{"formula": "ordered Nb0.5Ta0.5W", "sg": "P4/mmm", "xc": "DFT (PBEsol)", "softest optical mode frequency at q = 0 (negative if unstable) [cm-1]": 142.7, "phonon-limited basal-plane resistivity at room temperature [micro-ohm cm]": 4.665, "phonon-limited electrical resistivity ρ_c at room temperature [micro-ohm cm]": 4.684, "λ_ep": 0.281, "electron mean free path λ (300 K) [nm]": 15.58}
{"formula": "fluorite-type platinum dialuminide", "case": "under 1.5 GPa pressure", "xc": "DFT-LDA", "electronic density of states near the Fermi level (within about 0.2 eV) [states/eV per atom]": 0.384, "Fermi velocity averaged over the Fermi surface [10⁵ m/s]": 10.02}